Calculated properties

Crystal  Space group  System  Functional  Result
Y3AlO6  No. 36  -  r2SCAN+rVV10  density 5.00 g/cm³; energy above competing phases 21 meV/atom; cohesive energy 7.18 eV/atom
Pd2AuIn(213) surface  No. 139  -  r²SCAN  surface energy 1.28 J/m2
CsGdF4  No. 62  -  r²SCAN  density 6.09 g/cm³; energy above competing phases 22 meV/atom; cohesive energy 5.29 eV/atom
GaSiSe  P63mc  -  r2SCAN+D4  net moment 0.00 μB/atom
CuZnSc2GaO6  No. 11  -  r²SCAN  density 4.88 g/cm³; energy above competing phases 26 meV/atom; cohesive energy 5.61 eV/atom
HgZnGa3As3Se2  Pca21  -  r2SCAN+rVV10  net moment 0.00 μB/atom
CuAlF6  No. 12  -  HSE  theoretical least direct gap 3.48 eV
Cu4Si4As4SeS3  R3m  interstitial H  the study of a defect (r2SCAN, against HSE06's band edges)  defect's formation energy in mid-gap, under the growth that favours it 1.73 eV
Ag3Zn  P63/mmc  (30-31) surface  r²SCAN  surface energy 1.00 J/m2
KLa12Sn2VO24  No. 146  -  HSE  theoretical band gap 1.60 eV
Fe2Mo3O12  R-3  (01-12) surface, slab: large  learned potential, on a structure that it relaxed and DFT didn't  adsorption energy of OH by a learned potential, on a structure that it relaxed and DFT didn't 2.04 eV
Ba3InS4Cl  I4/mcm  -  r2SCAN+rVV10  energy of formation -2.14 eV/atom
Pd8CuAg5Hg2(001) surface  No. 12  sites: 1  RPA, on RPBE's structures  adsorption energy of O in the RPA 1.37 eV; adsorption energy of OH in the RPA 0.68 eV; adsorption energy of O less that of OH in the RPA 0.69 eV
Ni6Ta2Mo2O17  No. 155  -  r2SCAN+U+rVV10  volume 11.7 Å³/atom
TaTe2  No. 12  -  r2SCAN+D4  energy of formation -0.41 eV/atom
TlGa12As13  No. 146  -  r²SCAN  shear modulus 45 GPa; Young's modulus 111 GPa